{"formula": "VCuAl", "sg": "P4/nmm, no. 129", "case": "biaxially strained by -1.5% in the (100) plane", "xc": "HSE", "calculated band gap [eV]": 0.00}